Calculations on monoclinic AgCuRb2Se4Zn2 in C2/m, no. 12 with HISS (remark: doubtful: the cell and its end members may not have kept one structure) yield a mixing energy relative to RbAgZnSe2 and RbCuZnSe2 in the Cmme structure of -0.223 meV atom⁻¹.